Computed values

bare (0001) β-Si3N4, surface N atom (bonded to H and 2 Si; 0.3 Å below the adsorbate-free surface's top heavy atom) beside reacted EtOH (split into C2H5O (on Si) and H (on N)), surface coverage 0.67 nm⁻² by r2SCAN ΔSCF on r2SCAN+rVV10 geometries (remark: its lab check passed, but had no case like this; the surface is metastable, as it has a lower form; other products may be lower) → nitrogen 1s ionisation energy referred to the adsorbate-free surface's vacuum level after calibration against a single measured line 403.40 eV, nitrogen 1s core-electron binding energy shift (ΔCEBE) from the same level in the substrate 0.77 eV, ΔBE_initial(N 1s) vs. substrate peak 0.18 eV, final-state contribution to the N 1s core-level shift relative to the substrate peak 0.59 eV
Si–H bond cleavage in SiF3-H by F⁻ in aqueous solution, 3 extra explicit H2O, [etchant] = 1 M, associative pathway by ωB97M-V/C-PCM//B3LYP-D4 (remark: this method missed its lab check) → ΔG‡ at 25 °C (maximum rise in G from the reactants or any prior minimum) 76.9 kJ/mol, log10(k_Eyring/s⁻¹) per bond at 25 °C with 1 mol/L etchant -0.7
O-precovered Ru(0001) (0.25 ML, hcp sites, 2×2), surface O atom (bonded to 2 Ru, and to Si of the adsorbate; 0.5 Å above the adsorbate-free surface's top heavy atom) beside reacted Si2Cl6 (split into Cl4Si2 (on O and Ru) and 2 × Cl (on Ru)), surface coverage 0.99 nm⁻² by PBEsol ΔSCF on r2SCAN+rVV10 geometries (remark: its lab check passed, but had no case like this; other products may be lower) → O 1s core-level binding energy relative to EF (calibrated against one experimental peak) 530.73 eV
the aqueous oxidation of the Si-Ge bond of SiH2(GeH3)-GeH3 (a cluster model of SiGe) by peracetic acid, 3 further explicit waters, etchant at 1 mol/L, one-step oxidation by LC-ωPBE-D3(BJ)/SMD//B3LYP-D4 (remark: this method missed its lab check; ωB97M-V's barriers for Ge and SiGe are far above those from measured etch rates) → ΔG‡ at 25 °C (maximum rise in G from the reactants or any prior minimum) 136.7 kJ/mol, log10(k_Eyring/s⁻¹) per bond at 25 °C with 1 mol/L etchant -11.2
interstitial Cu atom in amorphous hydrogenated silicon carbonitride, a-SiCN:H, containing 39 at.% H, q = 0, ensemble mean over amorphous models, lowest-energy site in each by r2SCAN (remark: the glass is a bond-switching model) → Bader partial charge of copper 0.36 e, total spin moment of the cell 1 μB
PH3/fluorinated rutile-SnO2(110) (F_t 4.7 nm⁻², F_br 4.7 nm⁻²), non-dissociative adsorption, θ = 0.78 nm⁻² by rev-vdW-DF2//r2SCAN+rVV10 (remark: not checked against measurements; depends on the slab's thickness; at best metastable, as a reacted form is lower in r2SCAN+rVV10) → Ead (negative values indicate attraction to the surface) -0.47 eV
the reaction MoO(OH)* → MoO* + OH* on Mo(110) by optB88-vdW//rev-vdW-DF2 (remark: the same calculation in rev-vdW-DF2 missed its lab check) → forward activation barrier from the adsorbed reactant 0.49 eV
protonolysis reaction B(CH3)3(g) + HCOOH(g) → B(CH3)2(OCHO)(g) + CH4(g) by ωB97M-V//ωB97X-D3(BJ) → enthalpy change from reactants to products at 298 K -110.1 kJ/mol, ΔrG(100 °C, 1 bar) -102.8 kJ/mol, ΔrG(200 °C, 1 bar) -101.1 kJ/mol, ΔrG(300 °C, 1 bar) -99.4 kJ/mol, ΔrG(400 °C, 1 bar) -97.8 kJ/mol
reaction Pt(Cp)* → Pt* + (Cp)* on Si-terminated PtSi(011) (axes b < a < c) by harmonic transition-state theory on rev-vdW-DF2 (remark: this method missed its lab check on barriers; the saddle has no imaginary mode on a rigid slab) → base-10 logarithm of the forward reaction rate constant in s⁻¹ at 200 °C 5.7, base-10 logarithm of the forward reaction rate constant in s⁻¹ at 300 °C 7.1, base-10 logarithm of the forward reaction rate constant in s⁻¹ at 400 °C 8.2, log10 of the reverse rate constant in s⁻¹ at 300 °C, per site at unit coverages 10.7
bare NiSi(010), in the setting Pnma, whose b is the shortest axis, Cl atom (bonded to Si of the surface) of reacted SiH3Cl (split into SiH3 (on Ni and Si) and Cl (on Si)), coverage 0.89 per nm² by r2SCAN+rVV10 (remark: the thin slab distorts; the surface is metastable, as it has a lower form; other products may be lower) → adsorbate–substrate bond distance d(Cl–Si) 2.11 angstrom, height h above the top non-H atom of the adsorbate-free slab 2.1 angstrom
GaN (wurtzite), Ca content 16.7% and Sn content 16.7% of cation sites, cell and ions relaxed to zero stress, one Ga32Ca8Sn8N48 SQS cell, single ferroelectric domain by r2SCAN (remark: not checked against measurements) → elastic stiffness constant C11 254 GPa, elastic stiffness constant C12 113 GPa, elastic stiffness constant C13 96 GPa, elastic stiffness constant C33 252 GPa, elastic stiffness constant C44 67 GPa
AlH3 adsorbed on W(110) by optB88-vdW//rev-vdW-DF2 (remark: the same calculation in rev-vdW-DF2 missed its lab check) → adsorption energy, with more negative values meaning stronger binding -3.36 eV, formation energy relative to Al(s) and H2(g) -2.15 eV
monoclinic hafnia (space group P2_1/c), V_O-La_Hf, charge +2, spin 1/2, on the O site with 3 Hf at a mean 2.08 Å, about C1 symmetry, nucleus: O with 3 Hf at 2.04 to 2.14 Å, 2.77 Å from the atom with the most spin by r2SCAN on HSE06 geometries → ¹⁷O CQ -0.93 MHz, Voronoi spin population of the atom 0.053 electrons
the gas-phase reaction Sn(Me-amd)2 + H2O → Sn(OH)(Me-amd) + HMe-amd, Me-amd: N,N'-dimethylacetamidinato by transition-state theory on ωB97M-V//PBE0-D3(BJ) (remark: not checked against measurements; the saddle lies below the separated products; the reactants first form a complex; the barrier from the reactants' complex may be much higher) → lg(k′/s⁻¹) at 200 °C and 100 Pa coreactant partial pressure, pseudo-first-order 3.3, lg(k′/s⁻¹) at 300 °C and 100 Pa coreactant partial pressure, pseudo-first-order 3.0, lg(k′/s⁻¹) at 400 °C and 100 Pa coreactant partial pressure, pseudo-first-order 2.8
the aqueous conversion of [Ca(C2H4O7P2)(H2O)4]²⁻ (octahedral, singlet, ligand bound by 2 phosphoryl O, protonated at alcohol O) to [Ca(C2H4O7P2)(H2O)5]²⁻ (pentagonal bipyramidal, singlet, ligand bound by 2 phosphoryl O, protonated at alcohol O), balanced by liquid water; ligand, in any protonation state: 1-hydroxyethane-1,1-diphosphonate by ωB97M-V/SMD//B3LYP-D4 with 12 explicit outer waters and a learned potential's vibrations (remark: not checked against measurements; unsure by about 10 kJ/mol) → change in standard Gibbs free energy at 25 °C 4.0 kJ/mol
amorphous oxide with a metal composition of In:Ga:Zn = 1:1:4, O atom (bonded to 1 Ga and 3 Zn; 3.44 Å from the defect) at an O vacancy (charge 0; the missing O was bonded to 4 Zn; nearest metals Zn at 1.7 Å, Zn at 1.9 Å, Zn at 1.9 Å, Zn at 3.0 Å and In at 3.4 Å) by LAK on r2SCAN geometries (remark: such values missed their lab check; a learned potential made the glass) → ¹⁷O quadrupolar coupling constant C_Q 3.19 MHz
amorphous Al2O3 with 7.2 OH/nm², reaction O-H* + RuO4 → O-RuO3(OH)*, 1.11 nm² of surface per supercell by rev-vdW-DF2//r2SCAN+rVV10 (remark: r2SCAN+rVV10 missed its lab check on barriers; one patch of a glass that a learned potential made; other bonds change too; the slab has a lower form) → TS energy relative to separated reactants 0.53 eV
gas-phase reaction RuCp(dmpd) + NH3 → RuCp(NH2) + Hdmpd, dmpd: 2,4-dimethylpentadienyl by CCSD(T)//PBE0-D3(BJ) (remark: not checked against measurements) → reaction enthalpy change, ΔH_rxn (298 K) 229.7 kJ/mol
TiN(111) having a complete layer of O at the next N positions with H on one O in three, as against amorphous HfO2 with 6.7 OH/nm², initial uptake of MoO2Cl2 after the inhibitor (dimethylamino)trimethylsilane (100 Pa; a full layer wherever it stays), P_prec = 10 Pa by transition-state theory on r2SCAN+rVV10 (no better than guessing on published processes) (remark: this method missed its lab check on sticking probabilities; first steps on ideal surfaces, not a film's selectivity; one patch of a glass that a learned potential made; the limits are for a further step that takes 1 s or no time; this approach missed its lab check on selectivity; uptake on oxidised TiN is rough) → lower limit of log10(uptake rate on oxidized TiN / uptake rate on HfO2) at 250 °C 0.5, log10(rox-TiN/r_HfO2) upper bound (250 °C) 2.0
bare, unpassivated (110) RuAl, surface Al atom (bonded to 6 Ru and 4 Al, and to Ru of the adsorbate; level with the adsorbate-free surface's top heavy atom; one of 2 alike) beside reacted (benzene)(1,3-cyclohexadiene)ruthenium (split into C12H13Ru (on Al and Ru) and H (on Ru)), surface coverage 1.00 nm⁻² by PBEsol ΔSCF on r2SCAN+rVV10 geometries (remark: its lab check passed, but had no case like this; other products may be lower) → aluminum 2p3/2 core-electron binding energy shift (ΔCEBE) from the same level in the substrate 0.30 eV
N vacancy near the interface of Si3N4 on the polar faces of GaN, 1.4 Å into the GaN from interface 1, the Ga face, (0001), of GaN against Si3N4, total charge +1, reaction: the N vacancy + H2 → 2 H on its cations by r2SCAN (remark: one path at one site in one model; the start is hardly a minimum; only H's modes are counted, with one too many at the saddle; not checked against measurements) → ΔE_ZPE‡ (forward, H) -0.027 eV, change in forward barrier height due to zero-point energy, deuterated -0.019 eV, ZPE correction to the reverse activation energy (H) 0.030 eV, ΔE_ZPE,rev (D) 0.021 eV, zero-point energy contribution to ΔE of reaction, with hydrogen -0.057 eV, zero-point energy contribution to ΔE of reaction, with deuterium -0.040 eV
[SnCl4(OH)2]²⁻ dianion in the aqueous phase, singlet state, octahedral geometry by B3LYP-D4/C-PCM with no outer waters → minimum Sn–Cl bond length 2.501 angstrom, max. Sn-Cl bond distance 2.537 angstrom, Sn–OH bond length 2.053 angstrom
Cu(111) surface carrying 6.1 adsorbed fluorine atoms per nm², with no termination before adsorption, reaction F(g) → F(surface), periodic surface cell, 0.66 nm² in area by rev-vdW-DF2//r2SCAN+rVV10 (remark: r2SCAN+rVV10 missed its lab check) → mean reaction energy between zero coverage and this coverage -3.98 eV
amorphous InGaZnO4 (a-InGaZnO4), O atom (of a hydroxyl; neighbours Ga at 1.88 Å (which has 4 O), Ga at 2.06 Å (6 O), In at 2.57 Å (6 O); H at 1.015 Å; 1.01 Å from the defect) at interstitial H (charge -1; as a hydroxyl; nearest metals Ga at 2.4 Å, Ga at 2.5 Å, Ga at 2.7 Å, In at 2.8 Å and Ga at 2.9 Å) by r2SCAN ΔSCF (remark: a learned potential made the glass; it may ionize in a larger cell; metals trap two of the electrons, and in HSE06 such forms are almost never as stable as charge +1; without the cell's charged background, about 0.2 eV higher per unit of positive charge) → XPS chemical shift ΔEb of the O 1s level relative to its mean in the defect-free film 1.34 eV
aluminum (Al) (space group Fm-3m), Br_Al center by r2SCAN → ΔV_rel, 216-site supercell 13.8 Å^3, distance from the point-defect atom to the closest aluminum atom 2.92 angstrom
amorphous oxide with a metal composition of In:Ga:Zn = 5:1:3, O atom (bonded to 4 In; 3.26 Å from the defect) at an O vacancy holding one H (charge +1; as H on metal; the missing O was bonded to 2 In, 1 Ga and 1 Zn; nearest metals Ga at 2.0 Å, In at 2.3 Å, In at 2.5 Å, Zn at 2.5 Å and In at 3.4 Å) by r2SCAN (remark: not checked against measurements; a learned potential made the glass; without the cell's charged background, about 0.2 eV higher per unit of positive charge; with the core hole its sign may differ) → O 1s binding energy shift without final-state effects, relative to the O average in the defect-free film 0.09 eV, defect-induced initial-state shift in the O 1s binding energy of the same atom 0.33 eV
tetragonal BTO (space group P4mm), C_Ti center by DD-RSH-CAM (remark: the perfect host is probably unstable at 0 K) → trap level Et − Ev (+4/+3) 1.05 eV, trap depth Ec − Et (+4/+3) 3.31 eV
decomposition of adsorbed MoO(HCl)NCl to adsorbed MoONCl and HCl over the Mo/N-terminated (001) surface of β-Mo2N by optB88-vdW//rev-vdW-DF2 (remark: the same calculation in rev-vdW-DF2 missed its lab check; a bond is so stretched that an adsorbate may be little more than its pieces) → forward activation barrier from the adsorbed reactant 0.31 eV
LiNbO3-type lithium tantalate, Si_Li center, chemical potentials referenced to the elemental phases by rev-vdW-DF2 with HSE06 band edges (remark: not checked against measurements) → energy of defect formation with the Fermi level at the gap centre -1.62 eV, thermodynamically stable charge state at EF = E_VBM + Eg/2 3 e
LaPd2Si2 (space group I4/mmm) by r2SCAN (remark: not checked against measurements) → total Fermi surface area, summed over both spins 25.1 Å⁻², Fermi velocity averaged over the Fermi surface 6.79 ×10⁵ m/s, electronic density of states at the Fermi energy, N(EF) 0.448 states/(eV atom)
gaseous Ru(CO)3(N2)⁺, doublet, cation of: tricarbonyl(dinitrogen)ruthenium by ωB97X-D3(BJ) → Hirshfeld spin population on the dinitrogen ligand 0.01
clean Ir(111) surface, Si atom (in Cl2Si; bonded to 2 Cl, and to 3 Ir of the surface) of reacted SiHCl3 (split into Cl2Si (on Ir), H (on Ir) and Cl (on Ir)), surface coverage 0.98 nm⁻² by r2SCAN on r2SCAN+rVV10 geometries (remark: other products may be lower) → Bader atomic charge q(Si) in the electronic ground state 2.25 e, Q_Bader of Si (final state, incl. core-hole charge) 1.10 e, screening electrons gained by the adsorbate with the core hole (Bader count, which overstates charge transfer) 1.72